Calculated properties

| formula | space group | case | method | remark | result |
|---|---|---|---|---|---|
| gas-phase dissociative electron attachment e⁻ + Se(iPr)2 → Se(iPr) + iPr⁻ | - | - | PBE0-D3(BJ)//ωB97X-D3(BJ) | not checked against measurements | thermochemical threshold energy at 0 K 2.86 eV |
| o-ZrO<sub>2</sub> (Pca2₁, polar) | - | (101) film at +3% biaxial strain | r²SCAN+rVV10 | - | mean Bader charge of Zr 2.69 e; mean Bader charge of O -1.35 e |
| a-Si<sub>3</sub>N<sub>4</sub> with an areal density of 4.3 per nm² for NH<sub>2</sub> and 4.3 per nm² for NH | - | reaction [C2H2N3]* + MoCl5 → Cl* + [C2H2N3]MoCl4 at a full inhibitor layer of 1,2,4-triazole (bound by triazole + NH2* → C2H2N3* + NH3; 3.4 per nm²), less one molecule per cell,, 1.16 nm² cell, gas at 10 Pa | transition-state theory on HSE06-D3(BJ)//r²SCAN+rVV10 | not checked against measurements; its edge-sharing tetrahedra may be unusually reactive; one patch of a glass that a learned potential made; the slab has a lower form; with estimated vibrations | log10 of the net rate per site in s⁻¹, ignoring competing reactions (250 °C) -6.6; log10 of the net rate per site in s⁻¹, ignoring competing reactions (400 °C) -3.7; log10 of the net rate per site in s⁻¹, ignoring competing reactions (550 °C) -3.2 |
| TaPbS<sub>2</sub> | P6<sub>3</sub>/mmc | r2SCAN structure | r2SCAN meta-GGA | - | mean Fermi velocity 9.23 ×10⁵ m/s |
| clean (111) surface of copper | - | O atom (bonded to S, and to Cu of the surface) of intact adsorbed SO2, coverage 1.14 per nm² | RPBE ΔSCF on r²SCAN+rVV10 geometries | - | core-level O 1s binding energy (from the Fermi level, calibrated to one measured line) 530.20 eV |
| H<sub>2</sub> on Si(100)-(2×1) with each dimer atom capped by a single H | - | coverage 0.85 per nm², intact | HSE06-D3//r²SCAN+rVV10 | not checked against measurements | adsorption energy (negative if bound) -0.08 eV |
| O-transfer step from adsorbed N<sub>2</sub>O to the Ru(0001) surface, N<sub>2</sub>O* → N<sub>2</sub>* + O* | - | - | optB88-vdW//rev-vdW-DF2 | not checked against measurements | reaction energy (each species adsorbed separately) -2.95 eV |
| the reaction N(CH3)3* → CH3N(CH2)CH3* + H* on Ni-terminated δ-Ni2Si(100) (axes b < a < c) | - | - | harmonic transition-state theory on rev-vdW-DF2 | this method missed its lab check on barriers | log10 of the forward rate constant in s⁻¹ (200 °C) 2.5; log10 of the forward rate constant in s⁻¹ (300 °C) 4.2; log10 of the forward rate constant in s⁻¹ (400 °C) 5.5; log10 of the backward rate constant in s⁻¹ (300 °C, per site at unit coverages) 7.3; log10 of the reaction probability per collision from the gas (300 °C) -0.3 |
| clean (110) surface of tungsten | - | Cl atom (bonded to 3 W of the surface; one of 2 alike) of the adsorbed product of the step MoCl4* → MoCl3* + Cl* (earlier: MoCl5 dissociates at its bond to Cl), coverage 0.88 per nm² | r²SCAN ΔSCF on r²SCAN+rVV10 geometries | its lab check passed, but had no case like this; the product may have lower forms | core-level Cl 2p3/2 binding energy (from the Fermi level, calibrated to one measured line) 199.47 eV |
| peroxide defect formed by hole self-trapping (charge state +2) in amorphous In-Ga-Zn-O (In:Ga:Zn = 3:1:2) | - | charge +2, as a peroxide ion, with O bonded to Zn at 2.08 Å, In at 2.20 Å, and O bonded to In at 2.22 Å, In at 2.27 Å, Zn at 2.29 Å | r2SCAN meta-GGA | a learned potential made the glass; the holes would rather be in the valence band | O-O bond length 1.495 Å; highest harmonic wavenumber of the defect's atoms, with the host held 842 cm-1; mean Bader charge of that O -0.71 e |
| Zr-substituted perovskite SrTiO<sub>3</sub> (1 Zr on Ti sites per 4 formula units) | - | (001) film clamped to the lattice of LaNiO3, space group P4, pseudocubic axes a ≤ b | r²SCAN+rVV10 | not checked against measurements; for one orientation of the dopants | lattice constant a 3.806 Å; lattice constant b 3.806 Å; lattice constant c 4.114 Å; volume per formula unit 59.58 Å³; mean bond angle at the anions that join octahedra 165.4 degrees |
| SiH<sub>4</sub> on the bare RuAl(110) surface | - | coverage 1.00 per nm², reacted: split into SiH2 (on Ru) and 2 × H (on Ru), 2 Si-H bonds opened | r²SCAN+rVV10 | - | nonlocal dispersion term of the adsorption energy -0.26 eV |
| gaseous CrO2Me2 | - | name: dimethyldioxochromium | binary-encounter-Bethe (BEB) theory on Hartree-Fock orbitals with an ωB97M-V threshold | not checked against measurements; its ionization threshold is unsure; Hartree-Fock's electronic state may differ from DFT's | electron-impact ionization rate coefficient (Maxwellian electrons, kT = 2 eV) 1.2e-16 m³/s; electron-impact ionization rate coefficient (Maxwellian electrons, kT = 3 eV) 1.3e-15 m³/s; electron-impact ionization rate coefficient (Maxwellian electrons, kT = 5 eV) 1e-14 m³/s; electron-impact ionization rate coefficient (Maxwellian electrons, kT = 10 eV) 6.3e-14 m³/s |
| N on O's site in amorphous In-Ga oxide (In:Ga = 3:1) | - | at an O site originally bonded to Ga at 1.97 Å, In at 2.12 Å, In at 2.19 Å, In at 2.32 Å | DD-PBE0 | a learned potential made the glass; not checked against measurements, and a related check on crystals missed; a single hole may be bound too weakly; one site in one model | transition level below conduction band (+1/0) 0.68 eV; transition level below conduction band (0/-1) 0.60 eV; transition level above valence band (+1/0) 2.42 eV; transition level above valence band (0/-1) 2.50 eV |
| clean (110) surface of molybdenum | - | Cl atom (bonded to 3 Mo of the surface; one of 2 alike) of reacted SOCl2 (split into S (on Mo), O (on Mo) and 2 × Cl (on Mo)), coverage 0.89 per nm² | PBEsol ΔSCF on r²SCAN+rVV10 geometries | not checked against measurements; other products may be lower | core-level Cl 2p3/2 binding-energy shift (relative to Cl bonded to S in gaseous SOCl2, after adding the adsorbate-free surface's work function) -2.27 eV |
| AsH<sub>3</sub> precursor or reactant on an unpassivated α-Al<sub>2</sub>O<sub>3</sub>(0001) surface | - | coverage 0.73 per nm², intact | r²SCAN+rVV10 | - | shortest bond from adsorbate As to surface Al 2.56 Å; largest change in As-H bond length on adsorption -0.017 Å |